## monoclinic AlBCs2S4 (space group C2)
r2SCAN+rVV10 results
static dielectric constant: 7.3

## tetragonal HgK2O2 (space group I4/mmm)
HSE06 results
static dielectric constant: 6.4

## monoclinic Br5Li4ScSe (space group C2/m)
r2SCAN results
static dielectric constant: 14.6

## monoclinic AsO4Sb (space group P2_1/m)
r2SCAN+D4 results
static dielectric constant: 16.2